Calculated properties

[r2SCAN] amorphous In-Ga-Zn oxide (In:Ga:Zn = 4:1:1), Ga atom (bonded to 4 O; to 5 O without the defect; 2.98 Å from the defect) at interstitial H (charge -1; as a hydroxyl; nearest metals Zn at 2.5 Å, In at 2.8 Å, In at 2.8 Å, Ga at 3.0 Å and Ga at 3.1 Å) (remark: not checked against measurements; a learned potential made the glass; it may ionize in a larger cell; metals trap two of the electrons, and in HSE06 such forms are almost never as stable as charge +1; without the cell's charged background, about 0.2 eV higher per unit of positive charge; with the core hole its sign may differ): initial-state Ga 1s binding energy relative to the average for gallium in the defect-free film = 0.15 eV, initial-state ΔBE(Ga 1s) vs. the same atom without the defect = 0.03 eV
[HISS] Si_Ga + H near the interface of amorphous Al₂O₃ on amorphous InGaZnO₄, d_int = 2.1 Å (in a-InGaZnO₄, from interface #1) (remark: one site in one model; not checked against measurements): H binding energy with EF at the valence band edge of a-InGaZnO₄ (free-atom reference, positive = bound) = 6.72 eV, energy required to remove the H atom to a free atom, with the Fermi level at midgap of amorphous InGaZnO₄ = 4.94 eV, H binding energy with EF at the conduction band edge of a-InGaZnO₄ (free-atom reference, positive = bound) = 3.17 eV
[transition-state theory on optB88-vdW//r2SCAN+rVV10] bare ruthenium(0001), reaction Ti(NMe2)4 → C8H23N4Ti* + H* (by C-H scission; Ti(NMe2)4 = tetrakis(dimethylamido)titanium) at a full inhibitor layer of acetylacetone (enol) (bound by Hacac → C5H7O2* + ½ H2; 2.5 per nm²), 1.57 nm² periodic slab, gas held at 10 Pa (remark: not checked against measurements; a product has no bond to the surface, and might desorb; assumes that the H is carried off; the inhibitors move aside, over an unknown barrier; with estimated vibrations): log10(r_net / s⁻¹) per site at 150 °C, competing reactions neglected = -11.6, log10(r_net / s⁻¹) per site at 250 °C, competing reactions neglected = -10.7, log10(r_net / s⁻¹) per site at 350 °C, competing reactions neglected = -10.0
[harmonic transition-state theory on r2SCAN+rVV10//rev-vdW-DF2] the reaction cyclo[C(CHCH)CHCHCHCH]* → cyclo[C(CHC)CHCHCHCH]* + H* on Mo(110) (remark: the same calculation in rev-vdW-DF2 missed its lab check on barriers): log10 k_fwd (s⁻¹) at 200 °C = 6.6, log10 k_fwd (s⁻¹) at 300 °C = 7.8, log10 k_fwd (s⁻¹) at 400 °C = 8.6, log10 of the reverse rate constant in s⁻¹ at 300 °C, per site at unit coverages = 4.3
[RPBE//rev-vdW-DF2] hydrogen transfer from CH₃CHNCH₃* to the Sc/Si-terminated ScSi(010) surface (c < a < b axis convention) to give CH₃CNCH₃* and H* (remark: not checked against measurements; the program warned about an electronic state): reaction energy E_rxn, non-interacting separate adsorbates = -0.01 eV
[PBEsol ΔSCF on r2SCAN+rVV10 geometries] NH₂-terminated AlN(0001) with NH₃ replacing NH₂ on one in four of the top Al atoms, C atom (in C4HF5; bonded to H and 2 C) of reacted hexafluorobutadiene (split into C4HF5 (with H from the slab, on N) and F (with no bond to the surface)), surface concentration Γ = 1.00 nm⁻² (remark: its lab check passed, but had no case like this; the slab has an unscreened polarization field; the slab's own field lowers the top's lines by roughly 0.55 eV against the substrate's; other products may be lower): binding energy Eb of the carbon 1s level with respect to the vacuum level of the surface without adsorbates (calibrated to one measured line) = 288.84 eV
[LAK on r2SCAN geometries] amorphous gallium-zinc oxide (5:1 Ga:Zn), Zn atom (bonded to 4 O; 3.50 Å from the defect) at interstitial H (charge +1; as a hydroxyl; nearest metals Ga at 2.5 Å, Zn at 2.6 Å, Ga at 2.8 Å, Ga at 3.4 Å and Zn at 3.5 Å) (remark: such values missed their lab check; a learned potential made the glass; includes a lasting rearrangement of the glass): electric quadrupole interaction constant C_Q(⁶⁷Zn) = 22.9 MHz
[PBEsol on HSE06 geometries] SiO₂ on polar 4H-SiC surfaces, C dangling bond (backed by three Si, a C adatom over a second-layer C) with added F (charge 0; 1.1 Å into the amorphous SiO2 from the interface at the Si face (0001) of 4H-SiC; nearest its centre are C at 0.7 Å, F at 0.7 Å and Si at 2.5 Å) in a stack (remark: atoms' shifts narrowly missed their lab check; one small model of the interface): defect-induced initial-state ΔEB(C 1s) for one atom at a distance of 0.7 Å from the defect center = 2.04 eV, defect-induced initial-state Si 2p binding-energy shift averaged over 3 atoms 2.5 Å from the defect center = -0.01 eV, defect-induced initial-state ΔEB(C 1s) for one atom at a distance of 2.9 Å from the defect center = 0.19 eV, defect-induced initial-state ΔEB(O 1s) for one atom at a distance of 3.1 Å from the defect center = -0.25 eV, defect-induced ΔEB(O 1s) (initial state, one atom 3.3 Å from the defect center, lower of 2 distinct values there) = -0.05 eV, defect-induced chemical shift of the oxygen 1s binding energy (initial state, one atom, higher-valued of 2 environments at 3.3 Å from the defect centre) = 0.02 eV
[r2SCAN ΔSCF on HSE06 geometries] pseudomorphic In0.5Al0.5As on In0.5Ga0.5As(001), As atom (bonded to 2 Ga at 2.49 Å and 2 In at 2.62 Å; 9.5 Å into the In0.5Ga0.5As from the interface) in a stack (remark: atoms' shifts narrowly missed their lab check; one small model of the interface; the alloy is an ordered stand-in): As 3d binding energy shift relative to the average inside the In₀.₅Ga₀.₅As layer = 0.00 eV
[PBEsol at r2SCAN's lattice] elemental silicon, Cuᵢ-B_Si associate, charge 0, C3v symmetry, local vibrational mode: the only one found about its light atoms (remark: further local modes may be missing): harmonic frequency calculated in the 64-atom host supercell with one k-point = 673 cm⁻¹
[HSE06-D3(BJ)//r2SCAN+rVV10] m-HfO₂(1̄11), clean surface, etch step *HfBr + HBr(g) → *HfBr-Br + H (on 1 O) (HBr splitting its H-Br bond; once the site has reacted with 1 HBr), 1.31 nm² supercell (remark: not checked against measurements; the saddle may be that of another motion): activation barrier from an intermediate = 0.37 eV, transition state energy with respect to the separated reactants = -0.46 eV
[r2SCAN+rVV10] otherwise hydrogen-terminated Si(001) 2x1 surface, reaction B2H6(g) → BH3* + BH3(g) (dissociative adsorption; one BH3 stays on the Ga atom) at the two atoms of one dimer (bare Si and bare Ga), 2.36 nm² supercell (remark: not checked against measurements): pre-reaction adsorption energy, negative when bound = -0.37 eV, E_rxn (separated products vs. separated reactants) = 0.38 eV